Calculated properties

Compound & Symmetry & measured & Functional & Static permittivity \\
\hline
Tl2HfSe3 & P21/m & - & r²SCAN and r²SCAN+rVV10 & 25.8 \\
MgSc2SnO6 & R3 & - & r²SCAN & 14.0 \\
FeTi2O2(PO4)2 & P21/c & - & r²SCAN+U and HSE06 & 11.7 \\
Cs2Li3I5 & C2/m & - & r²SCAN and r²SCAN+rVV10 & 8.7 \\
Li3VO4·8H2O & P1 & - & r²SCAN and r²SCAN+rVV10 & 5.2 \\
Ba3SiS5 & Pnma & - & r²SCAN and r²SCAN+rVV10 & 12.4 \\
infinite-layer CaCuO2 & - & - & PBEsol+U & 18.1 \\
Cs2TiCl6 & Fm-3m & - & r²SCAN and r²SCAN+rVV10 & 5.8 \\
NiGaCrO4 & P4122 & - & r²SCAN+U and HSE06 & 9.0 \\
monoclinic Y2MoO6 & - & - & r²SCAN & 17.5 \\
CaCu2O3 & Pmmn & - & PBEsol+U & 14.0 \\
Ba4SnP4 & P42/nmc & - & r²SCAN and r²SCAN+rVV10 & 19.5 \\
CaAgScSe3 & P21/m & - & r²SCAN & 19.8 \\
ScGaAl2O6 & C2/c & - & r²SCAN & 11.2 \\
Ag2Al2Te3Se & C2 & - & r²SCAN and r²SCAN+rVV10 & 9.2 \\
Ba2TeSe2 & I4/mmm & - & r²SCAN and r²SCAN+rVV10 & 17.1 \\
LiHoO2 & P21/c & - & r²SCAN & 12.4 \\
CaBr2·6H2O & P321 & - & r²SCAN and r²SCAN+rVV10 & 6.8 \\
Y2NiMnO6 & P21/c & - & r²SCAN+U and HSE06 & 16.7 \\
Ca2LaSbO6 & P21/c & - & r²SCAN & 31.9 \\
MnF3 & C2/c & - & r²SCAN+U and HSE06 & 6.0 \\
RhSbS & P213 & - & r²SCAN & 22.6 \\
Sc2GeO5 & C2/c & - & r²SCAN & 17.7 \\
fergusonite LaNbO4 & C2/c & static permittivity 19.3 (ceramic, microwave frequency) & r²SCAN & 23.7 \\
Sn2GeSi & I-42d & - & r²SCAN & 18.2 \\
Sr6TeSe2S3 & C2/m & - & r²SCAN and r²SCAN+rVV10 & 10.6 \\
Ca2VN3 & C2/c & - & r²SCAN & 16.6 \\
La2P3N7 & C2/c & - & r²SCAN & 14.5 \\
Gd6IrO12 & R-3 & - & r²SCAN and PBEsol+U & 21.5 \\
BaGeTeO6 & P312 & - & r²SCAN & 9.7 \\
Ba2ZnB6O12 & P-1 & - & r²SCAN & 7.0 \\
Tl2C2O4 & P21/c & - & r²SCAN & 12.5 \\